First-principles data

According to PBEsol at r2SCAN's lattice, the point defect N(i) in gallium(III) nitride (GaN) (charge +1, Cs symmetry, local vibrational mode: the 2nd highest of 2, in a phonon gap) (remark: its lab check passed, but had no case like this) has a harmonic frequency of 394 cm-1.
At the r2SCAN+rVV10 level, HfCp(NMe2)3 adsorbed on 4H-SiC(0001), with one H on each top Si atom (coverage 1.02 per nm², intact) shows an adsorbate net charge from Bader analysis of -0.01 e and an adsorption-induced change in vacuum level, ΔE_vac of -0.08 eV.